r2SCAN+rVV10 gives (C4H4N2)(C4H4O4) [P-1] an electrons per atom (filled shells, C 2p) of 2.6, a band centre from the valence band top (filled shells, C 2p) of -4.83 eV, an electrons per atom (filled shells, H 1s) of 0.6, a band centre from the valence band top (filled shells, H 1s) of -5.75 eV, an electrons per atom (filled shells, O 2p) of 4.7 and a band centre from the valence band top (filled shells, O 2p) of -3.09 eV.
r2SCAN+U gives CoV2O6 [C2/c] a bulk modulus of 67 GPa.